DFT results

According to r²SCAN-D4//ωB97X-D3(BJ), the gas-phase dissociative ionization e⁻ + ZnH(SiMe3) → Zn(SiMe3)⁺ + H + 2 e⁻ (remark: not checked against measurements) has a thermochemical threshold at 0 K of 9.16 eV.